compound; symmetry; system; theory; remark; result
hydroxyl-covered wurtzite-type ZnO(0001) bearing 5.6 bridge-bonded OH groups per square nanometer; -; "C atom (in C6H15InN; bonded to 3 H and N; one of 2 alike) of the adsorbed product of the step O-H* + InMe2(dmp) → O-InMe(dmp)* + CH4 (dmp = 3-dimethylaminopropyl), coverage 0.92 × 10¹⁴ cm⁻²"; r2SCAN ΔSCF on r2SCAN+rVV10 geometries; "its lab check passed, but had no case like this; the slab has an unscreened polarization field; the slab's own field lowers the top's lines by roughly 0.2 eV against the substrate's; the product may have lower forms"; C 1s core-level binding energy (CLBE, from the surface's pre-adsorption vacuum level, aligned to one measured peak) 289.38 eV
water attack on Ge(OH)3-OH with Ge–O bond rupture under aqueous conditions; -; 3 additional explicit water molecules, pure water, associative mechanism; r2SCAN-D4/SMD//B3LYP-D4; this method missed its lab check; "free energy of activation ΔG_act (25 °C, max. rise from reactants or any prior minimum) 44.1 kJ/mol; lg(k/s⁻¹) per bond from Eyring theory in pure H2O at 25 °C 5.1"
V_O near the Al2O3/In0.5Ga0.5As(110) interface; -; 2.5 Å into the amorphous Al2O3 from interface 2, the lower (110) face of In0.5Ga0.5As against Al2O3, at a site bonded to 3 Al; r2SCAN meta-GGA; "one site in one model; one charge is only metastable; not converged with the cell's size; the same calculation in HSE06 missed its lab check"; E_t − E_v (+1/0), In0.5Ga0.5As -0.76 eV
CH3CH(CH3)OH adsorbed on Mo(110) precovered with 10.7 CO per nm²; -; 1.12 nm² cell; r2SCAN+rVV10//rev-vdW-DF2; "the same calculation in rev-vdW-DF2 missed its lab check on clean surfaces; it binds differently on the clean surface"; change in adsorption energy relative to the clean surface (positive = weaker binding) 0.93 eV
bare Cu(111) slab; -; Cl atom (bonded to Si) of intact adsorbed SiCl3, coverage 1.14 × 10¹⁴ cm⁻²; PBEsol ΔSCF on r2SCAN+rVV10 geometries; not checked against measurements; BE(Cl 2p3/2) + Φ(adsorbate-free surface) − BE(Cl 2p3/2, Cl bonded to H in HCl gas) -3.45 eV
bare RuAl(110); -; etch step CF4(g) → CF3 (on 2 Ru) + F (on 1 Al and 1 Ru) (CF4 breaking its C-F bond), 1.00 nm² cell; r2SCAN+rVV10; "its electronic state is in doubt; r2SCAN+rVV10's magnetism here may be an artefact"; zero-point vibrational energy correction to the reaction energy, separated reactants to product -0.08 eV
aqueous-phase scission of the indium–arsenic bond in In(OH)2(H2O)-AsH2 (a molecular model for InAs) by H2SO4; -; 3 additional explicit water molecules, 1 M preassociated etchant, incoming ligand binds to the metal first; r2SCAN-D4/SMD//B3LYP-D4; "this method missed its lab check; the vibrations don't confirm a saddle; includes the metal's uptake of water; the metal may hold too few waters"; ΔG of TS1 for In-O bond formation at 25 °C with respect to the separate reactants -67.7 kJ/mol
amorphous GeS2; -; reaction Ge-S + HCl → Ge-Cl + H-S of one molecule with one Ge-S bond, at one 2.34 Å bond picked for a low transition state, with the attacked Ge bonded to 2 S, and the leaving S to 2 Ge at an angle of 83° to the bond, before the molecule comes; r2SCAN+rVV10; a learned potential made the glass; "Bader atomic charge Q of the attacked germanium centre 0.88 e; Bader charge of the leaving sulfur -0.77 e"
bare Al(111) slab; -; "C atom (in CO; bonded to O, and to Al of the surface) of the adsorbed product of the step W(CO)6 → W(CO)5* + CO*, coverage 0.91 × 10¹⁴ cm⁻²"; RPBE ΔSCF on r2SCAN+rVV10 geometries; "its lab check passed, but had no case like this; the product may have lower forms"; C 1s binding energy (referenced to the Fermi level, calibrated to one measured line) 285.63 eV
β-Si3N4(0001) (NH2: 6.0 nm⁻², NH: 6.0 nm⁻²); -; "band of the antisymmetric Ru-C stretch of C bonded to O and Ru (mixed with the skeletal bend at C bonded to three C and Ru; one mode per cell) at the reacting site after the step Ru(dmbd)(CO)3 → Ru(dmbd)(CO)2* + CO (dmbd = 2,3-dimethylbutadiene), in-plane cell area of 1.5 nm²"; r2SCAN+rVV10; "not checked against measurements; the product may have lower forms; less sure, as it couples to atoms that were held"; I_IR per cell (E ⊥ surface) 0.4 km/mol
ZrSi2; Cmcm; V on Si's site, the lowest of the inequivalent sites; optB86b-vdW on r2SCAN geometries; not checked against measurements; V impurity formation energy, referenced to bulk V and bulk Si 1.24 eV
H-substituted α-Ga2O3 (R-3c) ([H] = 1.3×10²¹ cm⁻³, 2.08% of O sites); -; periodically repeated neutral dopants, lattice constants fixed at the undoped r2SCAN values, no SOC; HSE06 on r2SCAN geometries; not checked against measurements; "ΔE_VBM (doped minus undoped, host cores aligned) -0.039 eV; Bloch spectral weight of the VB edge 93 %; projection of the VBM state onto H 1.0 %; energy shift of the bottom of the conduction band on doping, with the cores of the host atoms lined up 0.046 eV; band-unfolding weight of the CBM state 94 %; H character of the CBM 1.3 %"
monoclinic HfO2; P21/c; interstitial Na; HSE06 hybrid DFT; "a lower state may be missing; the carriers may be the host's own; the host's gap may be too narrow; this method missed its lab check"; E_c − ε(0/+) 0.29 eV
bare Pt(111); -; ordered monolayer of the alcohol C4H10O (R-OH → RO* + ½ H2, R = butyl), 5 molecules per nm², 1 per cell; r2SCAN+rVV10 on rev-vdW-DF2 geometries; not checked against measurements; "energy of reaction per attached molecule starting from the unfunctionalised substrate and the gas (negative if downhill) 0.02 eV; bare-substrate work function 5.84 eV"
corundum (aluminium oxide); -; point defect Rh_i, charge +2, spin 1/2, about Ci symmetry, nucleus: Al with 6 O at 1.82 to 1.99 Å, 3.73 Å from the atom with the most spin, mean of 2 alike; HSE06 hybrid DFT; the isotropic part lacks core polarization; "²⁷Al isotropic hyperfine coupling constant 6.95 MHz; ²⁷Al dipolar hyperfine coupling b (A_∥ = a_iso + 2b) 1.11 MHz"
As2Se3 with an amorphous structure; -; reaction As-Se + NH3 → As-NH2 + H-Se of one molecule with one As-Se bond, one bond chosen as representative, 2.42 Å long, coordination 3 Se at the attacked As and 2 As at the leaving Se, angle at that Se 100°; r2SCAN+rVV10; "not checked against measurements; a learned potential made the glass"; insertion energy of the intact molecule from the gas phase to a site beside the bond in the empty glass 0.27 eV
zinc-blende ZnS; No. 216; point defect W_i; HSE06 hybrid DFT; "a lower state may be missing; this method missed its lab check on levels"; "zero-phonon line energy E_ZPL for capture of a hole by the defect with charge +1 1.89 eV; relaxation energy E_rel (hole capture, initial charge +1) 0.34 eV; mean phonon energy ħω for hole capture at q = +1 30 meV; lower limit of the Huang-Rhys parameter for hole capture at q = +1 11.3; ΔE_b (classical, nonradiative hole capture, q = +1) 1.78 eV; peak emission energy E_em for hole capture at charge +1 (if radiative) 1.55 eV"
a-SiO2/a-InGaZnO4 stack; -; "In atom (bonded to 4 O at 2.08 to 2.14 Å and 1 Cl at 2.57 Å; bonded to the added Cl; 0.6 Å into the amorphous InGaZnO4 from the interface) at an O vacancy with added Cl (charge +1; 1.5 Å into the amorphous InGaZnO4 from the interface) in a stack"; r2SCAN ΔSCF on HSE06 geometries; "atoms' shifts narrowly missed their lab check; one small model of the interface; a final state kept from drawing electrons into an empty level"; In 3d core-level shift with respect to the mean binding energy in the interior of a-InGaZnO4 without the defect 1.75 eV
bare Co(0001) slab; -; S atom (bonded to H and C, and to 2 Co of the surface) of intact adsorbed BuSH, coverage 1.19 × 10¹⁴ cm⁻²; r2SCAN on r2SCAN+rVV10 geometries; at best metastable, as a reacted form is lower; "S Bader charge (ground state) -0.13 e; Bader charge on core-ionised S, counting the hole's positive charge -0.26 e; core-hole-induced increase in the adsorbate's Bader electron count (overestimates CT) 0.76"
Pd-for-Ni substitution in amorphous Ni50Zr50; -; averaged over the different sites; r2SCAN meta-GGA; "this method missed its lab check; a learned potential made the glass; only 1 site gave a value; sites were chosen for an easy hop of the host's atom"; vacancy-assisted diffusion activation energy measured from the Ni self-diffusion value (difference of migration barriers, less the binding to the vacancy) -0.05 eV
TiAlN2; I41/amd; Sb migration by the vacancy mechanism, an ordered alloy, on N's site, paired with a vacancy of N; r2SCAN meta-GGA; "this method missed its lab check; diffusion in real samples may be far faster"; activation energy of diffusion with equilibrium vacancies, referenced to N2 6.66 eV
bare C54-TiSi2(001); -; "surface Ti atom (bonded to 8 Si, and to N of the adsorbate; 0.1 Å above the adsorbate-free surface's top heavy atom; one of 2 alike) beside intact adsorbed Sn(NMe2)4, coverage 0.64 per nm²"; r2SCAN on r2SCAN+rVV10 geometries; "the thin slab distorts; the surface is metastable, as it has a lower form; partly dissociated, with a bond stretched by over 18%; at best metastable, as a reacted form is lower"; "Ti Bader charge (ground state) 1.42 e; Bader charge on core-ionised Ti, counting the hole's positive charge 1.01 e"
Ir-for-Zr substitution in amorphous Zr41Si11N48; -; averaged over the different sites; PBEsol on r2SCAN geometries; "not checked against measurements; a learned potential made the glass; some hops don't start from their lowest state; only 1 site gave a value; sites were chosen for an easy hop of the host's atom"; "binding energy of the solute–V_Zr pair at neighbouring sites (positive = bound) -1.17 eV; vacancy-assisted diffusion activation energy measured from the Zr self-diffusion value (difference of migration barriers, less the binding to the vacancy) -1.38 eV"
pristine TiN(100); -; "surface N atom (bonded to 5 Ti, and to Al of the adsorbate; level with the adsorbate-free surface's top heavy atom) beside the adsorbed product of the step AlMe2Cl → AlMeCl* + Me*, coverage 0.86 × 10¹⁴ cm⁻²"; RPBE ΔSCF on r2SCAN+rVV10 geometries; "its lab check passed, but had no case like this; the program warned about the relaxation's electronic state; the product may have lower forms"; "N 1s binding energy (referenced to the Fermi level, calibrated to one measured line) 397.08 eV; N 1s core-level shift with respect to the substrate line -0.14 eV"